DFT results

When the reaction AlH3(N(CH3)3)* → AlH3* + N(CH3)3* on Al/Ir-terminated IrAl(110) precovered with 2.9 PF3 per nm² (slab area 1.02 × 10⁻¹⁴ cm² per cell) is calculated with rev-vdW-DF2 (remark: this method missed its lab check on clean surfaces' barriers; a bond is so stretched that an adsorbate may be little more than its pieces; it may split as it lands; only an estimate, as no saddle converged), the Ea from the adsorbed reactant is 0.90 eV. When Zn(C2H5)2 adsorbed on Mo(110) precovered with 2.3 (Cp) per nm² (1.75 nm² cell) is calculated with rev-vdW-DF2 (remark: this method missed its lab check on clean surfaces; an adsorbed state may be short-lived; it may split as it lands; the clean surface's cell may differ in width), the shift in adsorption energy vs. the clean surface (positive if weaker) is 0.17 eV. When As on O's site in bixbyite In2O3 in Ia-3 (net spin 1 μB at charge +2 and 0 μB at charge +1) is calculated with r²SCAN (remark: it has rearranged away from the named sites; one charge is never the lowest (negative U)), the generalized coordinate change ΔQ, charge states +2/+1 is 2.49 amu^½ Å and the maximum atomic displacement between charge states +2 and +1 is 0.11 Å. We ran HISS on N substituting for O, with H added, near the a-Al₂O₃/a-InGa₃Zn₂O₈ interface (6.3 Å into the a-InGa₃Zn₂O₈ from interface 1) (remark: one site in one model; includes a wider rearrangement of the stack; an unsure charge correction; the passivant doesn't stay bonded at the defect; not checked against measurements) and found that its energy change on passivation, atoms exchanged with H₂ molecules, Fermi level at midgap of amorphous InGa₃Zn₂O₈ (negative if exothermic) is -2.24 eV. When the reaction AlH(CH3)2* → Al(CH3)2* + H* on Al-terminated RuAl(100) precovered with 6.5 CH3 per nm² (1.07 nm² cell) is calculated with harmonic transition-state theory on rev-vdW-DF2 (remark: this method missed its lab check on clean surfaces' barriers; the layer rearranges into a higher form than its reference, and a lower one may exist; an adsorbed state may be short-lived; the barrier may be too high, as the path starts above the reactants' lowest state), the log10 of the backward rate constant in site⁻¹ s⁻¹ at 300 °C and unit coverages is 4.9. When the screw-oriented perfect dislocation in gallium(III) arsenide (GaAs) in No. 216 (b = 1/2⟨110⟩, line direction ⟨110⟩, lowest-energy core found, periodic dislocation dipole, core separation 20 Å) is calculated with r²SCAN (remark: the same calculation in HSE06 missed its lab check), the topmost filled level measured from the top of the bulk valence band, at a bulk gap of 0.96 eV is 0.12 eV and the E_LUMO − E_VBM(bulk) (bulk Eg = 0.96 eV) is 0.83 eV. When InMe3 adsorbed on α-quartz SiO2(10-10) with 7.6 vicinal silanols per nm² (non-dissociative adsorption, θ = 0.76 nm⁻²) is calculated with RPBE-D3//r2SCAN+rVV10 (remark: the same calculation in r2SCAN+rVV10 missed its lab check), the Ead (negative values indicate attraction to the surface) is -0.53 eV. When intact adsorbed RuO4 on HfO₂(001) (monoclinic, aminated, 3.8 bridging NH₂ + 3.8 bridging OH per nm²) (surface coverage 0.95 nm⁻²) is calculated with r2SCAN on r2SCAN+rVV10 geometries (remark: the surface is metastable, as it has a lower form), the vacuum level with the adsorbate relative to that of the adsorbate-free surface is 0.18 eV. When a surface Ge atom (bonded to O and 2 Ge, and to O of the adsorbate; 1.6 Å below the adsorbate-free surface's top heavy atom) beside reacted N2O (split into N2 (with no bond to the surface) and O (on Ge)) on (OH + H)/Ge(100)-(2×1) (one pair per dimer, all OH on one side of the row) (surface coverage 0.78 nm⁻²) is calculated with r2SCAN on r2SCAN+rVV10 geometries (remark: other products may be lower), the Ge Bader charge (ground state) is 1.24 e and the Bader atomic charge q(Ge) in the core-hole final state, hole charge counted is 1.16 e. When an O atom (bonded to 1 In and 3 Zn; 3.14 Å from the defect) at an O vacancy holding two H (charge 0; as two H on metals; the missing O was bonded to 2 In and 2 Zn; nearest metals Zn at 2.1 Å, Zn at 2.1 Å, In at 2.2 Å, In at 2.8 Å and Zn at 3.2 Å) in amorphous InZnO_x (In/Zn = 1/5) is calculated with LAK on r2SCAN geometries (remark: such values missed their lab check; a learned potential made the glass), the nuclear quadrupole coupling constant C_Q of ¹⁷O is -1.48 MHz. We ran HSE06 on a Ta_Sb center in orthorhombic antimony triselenide (Wyckoff 4c, CN = 5 (Se), d_avg = 2.84 Å) and found that its 0–0 transition energy for hole capture starting from charge state +1 is 1.05 eV. When H interstitial defect in amorphous SnO₂ is calculated with r²SCAN (remark: a learned potential made the glass; not checked against measurements; the RPA puts such levels lower in energy), the between-sample standard deviation of the +1/-1 thermodynamic transition level, with each charge state at its energetically most favorable site and the -1 state restricted to the hydride is 0.06 eV. We ran r²SCAN on an Al_Ti center in titanium disilicide (TiSi₂) in No. 63 and found that its Al Bader charge is 2.09 e, its local magnetic moment on Al is 0 μB, its relaxation volume is 2.6 Å^3, its shortest Al-Si interatomic distance is 2.58 Å and its shortest Al-Ti interatomic distance is 3.25 Å. When the reaction Mo(NH)(CO)4* → Mo(NH)(CO)3* + CO* on Mo/N-terminated β-Mo2N(001) is calculated with r2SCAN+rVV10//rev-vdW-DF2 (remark: this method puts whole depositions too far uphill), the ΔE_rxn (species adsorbed separately) is -0.43 eV. When one zirconium atom on free-standing monolayer 1H-WS₂ with oxygen in place of one sulfur of the upper face is calculated with HSE06+rVV10 on r2SCAN+rVV10 geometries (remark: the same calculation in r2SCAN+rVV10 missed its lab check), the saddle-point energy for passing through, measured from the free-atom limit is -0.13 eV and the energy at the through-sheet saddle point with respect to an adatom on the defect-free sheet is 2.22 eV. When an O atom (of a hydroxyl; neighbours Zn at 2.02 Å (which has 4 O), In at 2.22 Å (6 O), In at 2.28 Å (6 O); H at 0.989 Å; 0.99 Å from the defect) at interstitial H (charge -1; as a hydroxyl; nearest metals Zn at 2.3 Å, Ga at 2.6 Å, In at 2.7 Å, In at 2.7 Å and In at 2.8 Å) in amorphous multicomponent oxide with In, Ga and Zn cations in a mole ratio of 1:2:1 is calculated with LAK ΔSCF on r2SCAN geometries (remark: a learned potential made the glass; metals trap two of the electrons, and in HSE06 such forms are almost never as stable as charge +1; includes a lasting rearrangement of the glass; without the cell's charged background, about 0.2 eV higher per unit of positive charge), the O 1s core-level shift (CLS) from the mean O binding energy in the pristine film is 1.35 eV.